Computed values

Calculations on the gas-phase DEA reaction BBr2I + e⁻ → BBrI⁻ + Br with B2GP-PLYP-D3(BJ)//ωB97X-D3(BJ) (remark: not checked against measurements) yield a thermochemical threshold Eth(0 K) of 2.52 eV. With r2SCAN-D4//ωB97X-D3(BJ), we obtain for gaseous Mo(CO)2(NO)⁻ (singlet, anion of: dicarbonyl(nitrosyl)molybdenum) an electronic energy of the triplet state with respect to the singlet state of 0.13 eV.